{"compound": "MgCl2·10H2O", "space_group": "C2/m, monoclinic", "method": "r2SCAN+rVV10", "magnitude of e²qQ/h at the Cl site [MHz]": 3.47, "Cl NQR frequency ν_NQR (highest line) [MHz]": 1.92}
{"compound": "Rb5LiSb2", "space_group": "P63/mmc", "method": "r2SCAN+rVV10", "magnitude of e²qQ/h at the Sb site [MHz]": 18.4, "Sb NQR frequency ν_NQR (highest line) [MHz]": 5.53}
{"compound": "RbEuMnO3", "space_group": "Cmcm, orthorhombic", "method": "r2SCAN+U", "magnitude of e²qQ/h at the Mn site [MHz]": 65.5, "Mn NQR frequency ν_NQR (highest line) [MHz]": 18.4}
{"compound": "InGaVF6", "space_group": "P312, trigonal", "method": "r2SCAN+U", "magnitude of e²qQ/h at the Ga site [MHz]": 5.33, "Ga NQR frequency ν_NQR (highest line) [MHz]": 2.66, "EFG tensor eigenvalue Vzz for V [×10²¹ V/m²]": 1.30, "quadrupole asymmetry parameter for vanadium": 0.00, "magnitude of e²qQ/h at the V site [MHz]": 1.64, "V NQR frequency ν_NQR (highest line) [MHz]": 0.351}
{"compound": "CoIn2NpO8", "space_group": "C2/m", "method": "r2SCAN+U", "magnitude of e²qQ/h at the In site [MHz]": 158, "In NQR frequency ν_NQR (highest line) [MHz]": 25.4}
{"compound": "C17H16BrClN2Pt", "space_group": "P-1, triclinic", "method": "r2SCAN+rVV10", "magnitude of e²qQ/h at the Cl site [MHz]": 30.9, "Cl NQR frequency ν_NQR (highest line) [MHz]": 15.5}
{"compound": "Sr2CuZn3Ge4", "space_group": "P-4m2, tetragonal", "method": "DFT (r2SCAN)", "magnitude of e²qQ/h at the Cu site [MHz]": 3.77, "Cu NQR frequency ν_NQR (highest line) [MHz]": 1.88}
{"compound": "Cs3CuMn2Cl9", "space_group": "C2/m", "method": "r2SCAN+U+rVV10", "magnitude of e²qQ/h at the Mn site [MHz]": 15.9, "Mn NQR frequency ν_NQR (highest line) [MHz]": 4.78}
{"compound": "LaMg2Au4Al", "space_group": "R-3m, rhombohedral", "method": "DFT (r2SCAN)", "magnitude of e²qQ/h at the Mg site [MHz]": 3.43, "Mg NQR frequency ν_NQR (highest line) [MHz]": 1.03, "EFG tensor eigenvalue Vzz for Al [×10²¹ V/m²]": 0.55, "quadrupole asymmetry parameter for aluminum": 0.00, "magnitude of e²qQ/h at the Al site [MHz]": 1.96, "Al NQR frequency ν_NQR (highest line) [MHz]": 0.589}
{"compound": "RbPdAsS4", "space_group": "I4/mcm, tetragonal", "method": "r2SCAN+rVV10", "magnitude of e²qQ/h at the As site [MHz]": 23.8, "As NQR frequency ν_NQR (highest line) [MHz]": 11.9, "EFG tensor eigenvalue Vzz for S [×10²¹ V/m²]": 18.1, "quadrupole asymmetry parameter for sulfur": 0.83, "magnitude of e²qQ/h at the S site [MHz]": 30.3, "S NQR frequency ν_NQR (highest line) [MHz]": 16.8}
{"compound": "Ca2NiPd4Ge3", "space_group": "P-4m2, tetragonal", "method": "DFT (r2SCAN)", "magnitude of e²qQ/h at the Ni site [MHz]": 5.78, "Ni NQR frequency ν_NQR (highest line) [MHz]": 2.89}
{"compound": "Th2Ru2Tl", "space_group": "Cmmm, orthorhombic", "method": "DFT (r2SCAN)", "magnitude of e²qQ/h at the Ru site [MHz]": 146, "Ru NQR frequency ν_NQR (highest line) [MHz]": 43.3, "EFG tensor eigenvalue Vzz for Tl [×10²¹ V/m²]": -54.4, "quadrupole asymmetry parameter for thallium": 0.13}
{"compound": "Mg14CoGa", "space_group": "Amm2, orthorhombic", "method": "DFT (r2SCAN)", "magnitude of e²qQ/h at the Ga site [MHz]": 3.96, "Ga NQR frequency ν_NQR (highest line) [MHz]": 2.27}
{"compound": "Rb2CuHgCl6", "space_group": "I4/mmm, tetragonal", "method": "r2SCAN+U+rVV10", "magnitude of e²qQ/h at the Cu site [MHz]": 58.2, "Cu NQR frequency ν_NQR (highest line) [MHz]": 29.1}
{"compound": "NaTiSbO5", "space_group": "C2/c", "method": "DFT (r2SCAN)", "magnitude of e²qQ/h at the Ti site [MHz]": 19.3, "Ti NQR frequency ν_NQR (highest line) [MHz]": 3.73, "EFG tensor eigenvalue Vzz for Sb [×10²¹ V/m²]": -4.90, "quadrupole asymmetry parameter for antimony": 0.25, "magnitude of e²qQ/h at the Sb site [MHz]": 64.4, "Sb NQR frequency ν_NQR (highest line) [MHz]": 19.1}
{"compound": "CaLa2YRu", "space_group": "P4/mmm, tetragonal", "method": "DFT (r2SCAN)", "magnitude of e²qQ/h at the La site [MHz]": 17.4, "La NQR frequency ν_NQR (highest line) [MHz]": 3.51, "EFG tensor eigenvalue Vzz for Y [×10²¹ V/m²]": -10.4, "quadrupole asymmetry parameter for yttrium": 0.00, "EFG tensor eigenvalue Vzz for Ru [×10²¹ V/m²]": -2.34, "quadrupole asymmetry parameter for ruthenium": 0.00}